With r2SCAN+rVV10, we obtain for GaAlAsP (P3m1) a net magnetization of 0.00 μB/atom.